DFT results

compound, space group, case, functional, O Bader charge q (ground state) [e], Bader charge difference Δq of O (defective minus pristine crystal) [e]
monoclinic hafnium oxide, P2_1/c, "Zr-for-Hf substitution adjacent to a Cu interstitial defect, charge -1, atom: O with 1 Cu at 2.02 Å, 2 Hf at 2.08 to 2.15 Å, 1 Zr at 2.17 Å and 1 O at 2.55 Å, 2.0 Å from the defect", r2SCAN, -1.27, 0.03